First-principles data

sapphire (Al2O3), H interstitial defect complexed with an O vacancy, charge 0, spin 1/2, about C1 symmetry, nucleus: O with 4 Al at 1.85 to 1.96 Å, 1.87 Å from the atom with the most spin by r²SCAN on HSE06 geometries (remark: this charge is never the stable one) => oxygen-17 quadrupole coupling constant (QCC) 2.23 MHz, local spin population from Voronoi analysis 0.029 electrons
monoclinic Ga2O3, Ga vacancy complexed with a Si substitutional on Ga, charge -1, spin 1/2, on the Ga site with 4 O at a mean 1.84 Å and the Ga site with 4 O at a mean 1.84 Å, about Cs symmetry, nucleus: O with 3 Ga at 2.01 to 2.07 Å, with the most spin by r²SCAN on HSE06 geometries (remark: this charge is never the stable one) => oxygen-17 quadrupole coupling constant (QCC) -12.3 MHz, local spin population from Voronoi analysis 0.779 electrons
m-HfO2, Fe substitutional on Hf, charge -2, spin 2, about C1 symmetry, nucleus: O with 2 Hf at 1.98 to 2.05 Å and 1 Fe at 2.09 Å, 2.09 Å from the atom with the most spin by r²SCAN on HSE06 geometries => oxygen-17 quadrupole coupling constant (QCC) -0.95 MHz, local spin population from Voronoi analysis 0.045 electrons
wurtzite ZnO (space group P63mc), Zn vacancy complexed with a Mg substitutional on Zn, charge -1, spin 1/2, about Cs symmetry, nucleus: O with 4 Zn at 1.96 to 1.99 Å, 3.01 Å from the atom with the most spin, mean of 2 alike by r²SCAN on HSE06 geometries => oxygen-17 quadrupole coupling constant (QCC) -0.54 MHz, local spin population from Voronoi analysis 0.038 electrons
alpha-quartz SiO2 (space group P3221), Ga on Si's site, charge 0, spin 1/2, about C1 symmetry, nucleus: O with 1 Si at 1.60 Å and 1 Ga at 1.77 Å, 2.79 Å from the atom with the most spin by r²SCAN on HSE06 geometries (remark: HSE06, which gave the structure, may spread the hole too far) => oxygen-17 quadrupole coupling constant (QCC) -4.15 MHz, local spin population from Voronoi analysis 0.090 electrons
InGaZnO4 (space group P2/m), Ga on Zn's site next to interstitial O, Ga and Zn ordered in rows, charge 0, spin 1/2, about C1 symmetry, nucleus: O with 2 Ga at 1.81 to 1.88 Å, part of the defect and with the most spin by r²SCAN on HSE06 geometries (remark: this charge is never the stable one; the sign means little, as η is near 1) => oxygen-17 quadrupole coupling constant (QCC) -8.45 MHz
Si2N2O (space group Cmc21), Zn substitutional on Si, charge +1, spin 3/2, about C1 symmetry, nucleus: O with 2 Si at 1.61 to 1.64 Å, 3.57 Å from the atom with the most spin by r²SCAN on HSE06 geometries (remark: not fully relaxed) => oxygen-17 quadrupole coupling constant (QCC) -4.74 MHz, local spin population from Voronoi analysis 0.028 electrons
monoclinic ZrO2 (space group P21/c), As substitutional on O, charge +2, spin 1/2, on the O site with 3 Zr at a mean 2.09 Å, about C1 symmetry, nucleus: O with 3 Zr at 2.04 to 2.15 Å, 2.67 Å from the atom with the most spin by r²SCAN on HSE06 geometries (remark: this charge is never the stable one) => oxygen-17 quadrupole coupling constant (QCC) -0.71 MHz, local spin population from Voronoi analysis 0.043 electrons
tetragonal TiSrO3, Ti vacancy complexed with an O vacancy, charge -1, spin 1/2, on the O site with 4 Sr and 2 Ti at a mean 2.49 Å, about C1 symmetry, nucleus: O with 2 Ti at 1.88 to 2.08 Å and 2 Sr at 2.74 to 2.75 Å, 2.32 Å from the atom with the most spin by r²SCAN on HSE06 geometries (remark: this charge is never the stable one; some of the distortion may be the host's own) => oxygen-17 quadrupole coupling constant (QCC) -3.41 MHz, local spin population from Voronoi analysis 0.260 electrons
HfZrO4 (space group Pc), La on Hf's site, polar orthorhombic phase, Hf and Zr in alternate (001) planes, charge 0, spin 1/2, about C1 symmetry, nucleus: O with 2 Hf at 2.05 to 2.13 Å and 1 Zr at 2.17 Å, 2.7 Å from the atom with the most spin by r²SCAN on HSE06 geometries (remark: a lower, rearranged state exists; the defect's images may have set the spin's place) => oxygen-17 quadrupole coupling constant (QCC) 0.84 MHz, local spin population from Voronoi analysis 0.050 electrons
rutile TiO2, H interstitial defect, charge 0, spin 1/2, about C1 symmetry, nucleus: O with 3 Ti at 1.89 to 2.05 Å, 2.05 Å from the atom with the most spin by DD-PBE0 on HSE06 geometries (remark: the sign means little, as η is near 1) => oxygen-17 quadrupole coupling constant (QCC) 1.31 MHz
bixbyite In2O3, Co substitutional on In, charge 0, spin 2, on the In site with 6 O at a mean 2.18 Å, about S6 symmetry, nucleus: O with 4 In at 2.14 to 2.21 Å, 4.52 Å from the atom with the most spin, mean of 6 alike by r²SCAN on HSE06 geometries => oxygen-17 quadrupole coupling constant (QCC) 1.27 MHz, local spin population from Voronoi analysis 0.007 electrons
MgO (space group Fm-3m), C on O's site, charge 0, spin 1, about D3d symmetry, nucleus: O with 6 Mg at 2.10 to 2.14 Å, 2.97 Å from the atom with the most spin, mean of 6 alike by r²SCAN on HSE06 geometries => oxygen-17 quadrupole coupling constant (QCC) 0.33 MHz, local spin population from Voronoi analysis 0.040 electrons
rutile GeO2, H interstitial defect complexed with a Ge vacancy, charge -2, spin 1/2, about Cs symmetry, nucleus: O with 2 Ge at 1.78 Å, 2.79 Å from the atom with the most spin, mean of 2 alike by r²SCAN on HSE06 geometries (remark: the sign means little, as η is near 1) => oxygen-17 quadrupole coupling constant (QCC) -6.37 MHz
bixbyite Y2O3, Y vacancy, charge 0, spin 1/2, on the Y site with 6 O at a mean 2.28 Å, about C2 symmetry, nucleus: O with 4 Y at 2.29 to 2.31 Å, 2.87 Å from the atom with the most spin, mean of 2 alike by r²SCAN on HSE06 geometries => oxygen-17 quadrupole coupling constant (QCC) 1.06 MHz, local spin population from Voronoi analysis 0.024 electrons
cassiterite (SnO2), Fe substitutional on Sn, charge 0, spin 2, about D2h symmetry, nucleus: O with 3 Sn at 2.05 to 2.07 Å, 4.69 Å from the atom with the most spin, mean of 2 alike by r²SCAN on HSE06 geometries => oxygen-17 quadrupole coupling constant (QCC) 6.27 MHz, local spin population from Voronoi analysis 0.009 electrons